DFT results

* gas-phase reaction AsEt3 + HF → AsEt2F + C2H6: transition-state theory on PBE0-D3(BJ) (remark: not checked against measurements; the barrier from the reactants' complex may be much higher) log10 of the reaction frequency per molecule (s⁻¹) in 100 Pa of co-reactant at 200 °C -18.3, log10 of the reaction frequency per molecule (s⁻¹) in 100 Pa of co-reactant at 300 °C -14.6, log10 of the reaction frequency per molecule (s⁻¹) in 100 Pa of co-reactant at 400 °C -11.9
* gas-phase reaction Sb(OiPr)3 + NH3 → Sb(NH2)(OiPr)2 + iPrOH: transition-state theory on r2SCAN-D4//PBE0-D3(BJ) (remark: not checked against measurements; the barrier from the reactants' complex may be much higher) log10 of the reaction frequency per molecule (s⁻¹) in 100 Pa of co-reactant at 200 °C -3.1, log10 of the reaction frequency per molecule (s⁻¹) in 100 Pa of co-reactant at 300 °C -2.2, log10 of the reaction frequency per molecule (s⁻¹) in 100 Pa of co-reactant at 400 °C -1.6
* gas-phase reaction SiHMe(OEt)2 + HF → SiHMeF(OEt) + EtOH: transition-state theory on CCSD(T)//PBE0-D3(BJ) (remark: not checked against measurements; the barrier from the reactants' complex may be much higher) log10 of the reaction frequency per molecule (s⁻¹) in 100 Pa of co-reactant at 200 °C -4.2, log10 of the reaction frequency per molecule (s⁻¹) in 100 Pa of co-reactant at 300 °C -3.1, log10 of the reaction frequency per molecule (s⁻¹) in 100 Pa of co-reactant at 400 °C -2.3
* gas-phase reaction MoCp(allyl)(CO)2 + H2 → Mo(allyl)H(CO)2 + CpH: transition-state theory on r2SCAN-D4//PBE0-D3(BJ) (remark: not checked against measurements; the saddle lies below the separated products; oxidative addition wasn't searched) log10 of the reaction frequency per molecule (s⁻¹) in 100 Pa of co-reactant at 200 °C -19.5, log10 of the reaction frequency per molecule (s⁻¹) in 100 Pa of co-reactant at 300 °C -15.1, log10 of the reaction frequency per molecule (s⁻¹) in 100 Pa of co-reactant at 400 °C -12.2
* the gas-phase reaction Mg(Me-amd)2 + H2O → Mg(OH)(Me-amd) + HMe-amd, Me-amd: N,N'-dimethylacetamidinato: transition-state theory on ωB97M(2)//PBE0-D3(BJ) (remark: not checked against measurements; the saddle lies below the separated products; the reactants first form a complex; the barrier from the reactants' complex may be much higher) log10 of the reaction frequency per molecule (s⁻¹) in 100 Pa of co-reactant at 200 °C 3.8, log10 of the reaction frequency per molecule (s⁻¹) in 100 Pa of co-reactant at 300 °C 4.8, log10 of the reaction frequency per molecule (s⁻¹) in 100 Pa of co-reactant at 400 °C 5.0
* gas-phase reaction SiMe3(OMe) + H2O → SiMe2(OH)(OMe) + CH4: transition-state theory on ωB97M(2)//PBE0-D3(BJ) (remark: not checked against measurements; the barrier from the reactants' complex may be much higher) log10 of the reaction frequency per molecule (s⁻¹) in 100 Pa of co-reactant at 200 °C -18.6, log10 of the reaction frequency per molecule (s⁻¹) in 100 Pa of co-reactant at 300 °C -15.0, log10 of the reaction frequency per molecule (s⁻¹) in 100 Pa of co-reactant at 400 °C -12.5
* gas-phase reaction Ge(NEt2)4 + HF → GeF(NEt2)3 + HNEt2: transition-state theory on PBE0-D3(BJ) (remark: not checked against measurements; the reactants first form a complex; the barrier from the reactants' complex may be much higher) log10 of the reaction frequency per molecule (s⁻¹) in 100 Pa of co-reactant at 200 °C 1.2, log10 of the reaction frequency per molecule (s⁻¹) in 100 Pa of co-reactant at 300 °C 1.3, log10 of the reaction frequency per molecule (s⁻¹) in 100 Pa of co-reactant at 400 °C 1.4
* gas-phase reaction Rh(Me-amd)(C2H4)2 + NH3 → Rh(NH2)(C2H4)2 + HMe-amd, Me-amd: N,N'-dimethylacetamidinato: transition-state theory on r2SCAN-D4//PBE0-D3(BJ) (remark: not checked against measurements; the saddle lies below the separated products; the barrier from the reactants' complex may be much higher) log10 of the reaction frequency per molecule (s⁻¹) in 100 Pa of co-reactant at 200 °C -5.2, log10 of the reaction frequency per molecule (s⁻¹) in 100 Pa of co-reactant at 300 °C -2.8, log10 of the reaction frequency per molecule (s⁻¹) in 100 Pa of co-reactant at 400 °C -1.0
* gas-phase reaction Si3H8 + NH3 → SiH(SiH3)2(NH2) + H2: transition-state theory on r2SCAN-D4//PBE0-D3(BJ) (remark: not checked against measurements; the barrier from the reactants' complex may be much higher) log10 of the reaction frequency per molecule (s⁻¹) in 100 Pa of co-reactant at 200 °C -13.5, log10 of the reaction frequency per molecule (s⁻¹) in 100 Pa of co-reactant at 300 °C -10.7, log10 of the reaction frequency per molecule (s⁻¹) in 100 Pa of co-reactant at 400 °C -8.7
* the gas-phase reaction Ge(NMe2)4 + NH3 → Ge(NH2)(NMe2)3 + HNMe2: transition-state theory on ωB97M-V//PBE0-D3(BJ) (remark: not checked against measurements; the barrier from the reactants' complex may be much higher) log10 of the reaction frequency per molecule (s⁻¹) in 100 Pa of co-reactant at 200 °C -11.5, log10 of the reaction frequency per molecule (s⁻¹) in 100 Pa of co-reactant at 300 °C -9.0, log10 of the reaction frequency per molecule (s⁻¹) in 100 Pa of co-reactant at 400 °C -7.2
* gas-phase reaction WCp2H2 + H2O → WCpH2(OH) + CpH: transition-state theory on r2SCAN-D4//PBE0-D3(BJ) (remark: not checked against measurements; the barrier from the reactants' complex may be much higher) log10 of the reaction frequency per molecule (s⁻¹) in 100 Pa of co-reactant at 200 °C -13.2, log10 of the reaction frequency per molecule (s⁻¹) in 100 Pa of co-reactant at 300 °C -10.4, log10 of the reaction frequency per molecule (s⁻¹) in 100 Pa of co-reactant at 400 °C -8.5
* the gas-phase reaction Si(nPr)Cl3 + H2O → SiCl3(OH) + C3H8: transition-state theory on r2SCAN-D4//PBE0-D3(BJ) (remark: not checked against measurements; the barrier from the reactants' complex may be much higher) log10 of the reaction frequency per molecule (s⁻¹) in 100 Pa of co-reactant at 200 °C -17.3, log10 of the reaction frequency per molecule (s⁻¹) in 100 Pa of co-reactant at 300 °C -13.9, log10 of the reaction frequency per molecule (s⁻¹) in 100 Pa of co-reactant at 400 °C -11.5
* the gas-phase reaction Ta(NtBu)(NEtMe)3 + HF → Ta(NtBu)F(NEtMe)2 + HNEtMe: transition-state theory on PBE0-D3(BJ) (remark: not checked against measurements; the reactants first form a complex; the barrier from the reactants' complex may be much higher) log10 of the reaction frequency per molecule (s⁻¹) in 100 Pa of co-reactant at 200 °C 5.7, log10 of the reaction frequency per molecule (s⁻¹) in 100 Pa of co-reactant at 300 °C 5.0, log10 of the reaction frequency per molecule (s⁻¹) in 100 Pa of co-reactant at 400 °C 4.6
* the gas-phase reaction In(OiPr)3 + NH3 → In(NH2)(OiPr)2 + iPrOH: transition-state theory on ωB97M-V//PBE0-D3(BJ) (remark: not checked against measurements; the saddle lies below the separated products; the reactants first form a complex; the barrier from the reactants' complex may be much higher) log10 of the reaction frequency per molecule (s⁻¹) in 100 Pa of co-reactant at 200 °C 6.3, log10 of the reaction frequency per molecule (s⁻¹) in 100 Pa of co-reactant at 300 °C 5.7, log10 of the reaction frequency per molecule (s⁻¹) in 100 Pa of co-reactant at 400 °C 5.2
* gas-phase reaction WCp2H2 + H2O → WCp2H(OH) + H2: transition-state theory on ωB97M(2)//PBE0-D3(BJ) (remark: not checked against measurements; the barrier from the reactants' complex may be much higher) log10 of the reaction frequency per molecule (s⁻¹) in 100 Pa of co-reactant at 200 °C -21.2, log10 of the reaction frequency per molecule (s⁻¹) in 100 Pa of co-reactant at 300 °C -17.0, log10 of the reaction frequency per molecule (s⁻¹) in 100 Pa of co-reactant at 400 °C -14.0
* gas-phase reaction BF3 + NH3 → BF2(NH2) + HF: transition-state theory on ωB97M(2)//PBE0-D3(BJ) (remark: not checked against measurements; the barrier from the reactants' complex may be much higher) log10 of the reaction frequency per molecule (s⁻¹) in 100 Pa of co-reactant at 200 °C -4.6, log10 of the reaction frequency per molecule (s⁻¹) in 100 Pa of co-reactant at 300 °C -3.3, log10 of the reaction frequency per molecule (s⁻¹) in 100 Pa of co-reactant at 400 °C -2.3
* the gas-phase reaction MoF5 + NH3 → MoF4(NH2) + HF: transition-state theory on ωB97M(2)//PBE0-D3(BJ) (remark: not checked against measurements; the reactants first form a complex; the barrier from the reactants' complex may be much higher) log10 of the reaction frequency per molecule (s⁻¹) in 100 Pa of co-reactant at 200 °C 1.8, log10 of the reaction frequency per molecule (s⁻¹) in 100 Pa of co-reactant at 300 °C 1.9, log10 of the reaction frequency per molecule (s⁻¹) in 100 Pa of co-reactant at 400 °C 1.9
* gas-phase reaction CoCp2 + HF → CoCpF + CpH: transition-state theory on ωB97M(2)//PBE0-D3(BJ) (remark: not checked against measurements; the saddle lies below the separated products; far from the other functionals; a ground state's spin is unsure; the products need a change of spin; the barrier from the reactants' complex may be much higher) log10 of the reaction frequency per molecule (s⁻¹) in 100 Pa of co-reactant at 200 °C -12.6, log10 of the reaction frequency per molecule (s⁻¹) in 100 Pa of co-reactant at 300 °C -9.8, log10 of the reaction frequency per molecule (s⁻¹) in 100 Pa of co-reactant at 400 °C -7.8
* gas-phase reaction SnCl2 + H2O → SnCl(OH) + HCl: transition-state theory on r2SCAN-D4//ωB97M-V (remark: not checked against measurements; the saddle lies below the separated products; the barrier from the reactants' complex may be much higher) log10 of the reaction frequency per molecule (s⁻¹) in 100 Pa of co-reactant at 200 °C 0.9, log10 of the reaction frequency per molecule (s⁻¹) in 100 Pa of co-reactant at 300 °C 1.2, log10 of the reaction frequency per molecule (s⁻¹) in 100 Pa of co-reactant at 400 °C 1.5
* the gas-phase reaction HfCp2Me2 + H2O → HfCp2Me(OH) + CH4: transition-state theory on ωB97M-V//PBE0-D3(BJ) (remark: not checked against measurements; the barrier from the reactants' complex may be much higher) log10 of the reaction frequency per molecule (s⁻¹) in 100 Pa of co-reactant at 200 °C -3.1, log10 of the reaction frequency per molecule (s⁻¹) in 100 Pa of co-reactant at 300 °C -2.3, log10 of the reaction frequency per molecule (s⁻¹) in 100 Pa of co-reactant at 400 °C -1.7
* gas-phase reaction ZrH4 + H2S → ZrH3(SH) + H2: transition-state theory on ωB97M(2)//PBE0-D3(BJ) (remark: not checked against measurements; the reactants first form a complex; the barrier from the reactants' complex may be much higher) log10 of the reaction frequency per molecule (s⁻¹) in 100 Pa of co-reactant at 300 °C 6.6, log10 of the reaction frequency per molecule (s⁻¹) in 100 Pa of co-reactant at 400 °C 6.3
* gas-phase reaction Ta(NMe2)5 + H2 → TaH(NMe2)4 + HNMe2: transition-state theory on r2SCAN-D4//PBE0-D3(BJ) (remark: not checked against measurements) log10 of the reaction frequency per molecule (s⁻¹) in 100 Pa of co-reactant at 200 °C -5.4, log10 of the reaction frequency per molecule (s⁻¹) in 100 Pa of co-reactant at 300 °C -3.8, log10 of the reaction frequency per molecule (s⁻¹) in 100 Pa of co-reactant at 400 °C -2.7
* the gas-phase reaction SiMe2(NMe2)2 + NH3 → SiMe(NH2)(NMe2)2 + CH4: transition-state theory on ωB97M(2)//PBE0-D3(BJ) (remark: not checked against measurements; the barrier from the reactants' complex may be much higher) log10 of the reaction frequency per molecule (s⁻¹) in 100 Pa of co-reactant at 200 °C -22.9, log10 of the reaction frequency per molecule (s⁻¹) in 100 Pa of co-reactant at 300 °C -18.5, log10 of the reaction frequency per molecule (s⁻¹) in 100 Pa of co-reactant at 400 °C -15.4
* the gas-phase reaction ZrMe4 + H2O → ZrMe3(OH) + CH4: transition-state theory on PBE0-D3(BJ) (remark: not checked against measurements; the reactants first form a complex; the barrier from the reactants' complex may be much higher) log10 of the reaction frequency per molecule (s⁻¹) in 100 Pa of co-reactant at 200 °C 4.4, log10 of the reaction frequency per molecule (s⁻¹) in 100 Pa of co-reactant at 300 °C 4.2, log10 of the reaction frequency per molecule (s⁻¹) in 100 Pa of co-reactant at 400 °C 4.1
* the gas-phase reaction AlH3(NEtMe2) + H2O → AlH2(OH)(NEtMe2) + H2: transition-state theory on CCSD(T)//PBE0-D3(BJ) (remark: not checked against measurements; the barrier from the reactants' complex may be much higher) log10 of the reaction frequency per molecule (s⁻¹) in 100 Pa of co-reactant at 200 °C -2.3, log10 of the reaction frequency per molecule (s⁻¹) in 100 Pa of co-reactant at 300 °C -1.5, log10 of the reaction frequency per molecule (s⁻¹) in 100 Pa of co-reactant at 400 °C -0.9
* the gas-phase reaction Zn(OtBu)2 + NH3 → Zn(NH2)(OtBu) + tBuOH: transition-state theory on CCSD(T)//PBE0-D3(BJ) (remark: not checked against measurements; the saddle lies below the separated products; the reactants first form a complex; the barrier from the reactants' complex may be much higher) log10 of the reaction frequency per molecule (s⁻¹) in 100 Pa of co-reactant at 200 °C 2.4, log10 of the reaction frequency per molecule (s⁻¹) in 100 Pa of co-reactant at 300 °C 2.4, log10 of the reaction frequency per molecule (s⁻¹) in 100 Pa of co-reactant at 400 °C 2.3
* gas-phase reaction V(OtBu)4 + NH3 → V(NH2)(OtBu)3 + tBuOH: transition-state theory on PBE0-D3(BJ) (remark: not checked against measurements; the barrier from the reactants' complex may be much higher) log10 of the reaction frequency per molecule (s⁻¹) in 100 Pa of co-reactant at 200 °C -6.7, log10 of the reaction frequency per molecule (s⁻¹) in 100 Pa of co-reactant at 300 °C -5.1, log10 of the reaction frequency per molecule (s⁻¹) in 100 Pa of co-reactant at 400 °C -4.0
* gas-phase reaction Ir(Me-amd)3 + H2O → Ir(OH)(Me-amd)2 + HMe-amd, Me-amd: N,N'-dimethylacetamidinato: transition-state theory on ωB97M-V//PBE0-D3(BJ) (remark: not checked against measurements; the saddle lies below the separated products; the barrier from the reactants' complex may be much higher) log10 of the reaction frequency per molecule (s⁻¹) in 100 Pa of co-reactant at 200 °C -5.4, log10 of the reaction frequency per molecule (s⁻¹) in 100 Pa of co-reactant at 300 °C -4.3, log10 of the reaction frequency per molecule (s⁻¹) in 100 Pa of co-reactant at 400 °C -3.4
* gas-phase reaction RhCp(chd) + NH3 → Rh(NH2)(chd) + CpH, chd: 1,3-cyclohexadiene: transition-state theory on PBE0-D3(BJ)//ωB97M-V (remark: not checked against measurements; the saddle lies below the separated products; the barrier from the reactants' complex may be much higher) log10 of the reaction frequency per molecule (s⁻¹) in 100 Pa of co-reactant at 200 °C -14.7, log10 of the reaction frequency per molecule (s⁻¹) in 100 Pa of co-reactant at 300 °C -11.7, log10 of the reaction frequency per molecule (s⁻¹) in 100 Pa of co-reactant at 400 °C -9.6
* the gas-phase reaction Rh(C5Me5)(cod) + NH3 → Rh(NH2)(cod) + C5Me5H, cod: 1,5-cyclooctadiene: transition-state theory on r2SCAN-D4//PBE0-D3(BJ) (remark: not checked against measurements; the saddle lies below the separated products; the barrier from the reactants' complex may be much higher) log10 of the reaction frequency per molecule (s⁻¹) in 100 Pa of co-reactant at 200 °C -15.9, log10 of the reaction frequency per molecule (s⁻¹) in 100 Pa of co-reactant at 300 °C -12.9, log10 of the reaction frequency per molecule (s⁻¹) in 100 Pa of co-reactant at 400 °C -10.7
* the gas-phase reaction Sn(OiPr)4 + HF → SnF(OiPr)3 + iPrOH: transition-state theory on ωB97M-V//PBE0-D3(BJ) (remark: not checked against measurements; the saddle lies below the separated products; the reactants first form a complex; the barrier from the reactants' complex may be much higher) log10 of the reaction frequency per molecule (s⁻¹) in 100 Pa of co-reactant at 200 °C 6.2, log10 of the reaction frequency per molecule (s⁻¹) in 100 Pa of co-reactant at 300 °C 5.7, log10 of the reaction frequency per molecule (s⁻¹) in 100 Pa of co-reactant at 400 °C 5.3
* the gas-phase reaction Ta(NMe2)5 + HF → TaF(NMe2)4 + HNMe2: transition-state theory on r2SCAN-D4//PBE0-D3(BJ) (remark: not checked against measurements; the reactants first form a complex; the barrier from the reactants' complex may be much higher; at the collision or kT/h limit) log10 of the reaction frequency per molecule (s⁻¹) in 100 Pa of co-reactant at 200 °C 6.9, log10 of the reaction frequency per molecule (s⁻¹) in 100 Pa of co-reactant at 300 °C 6.9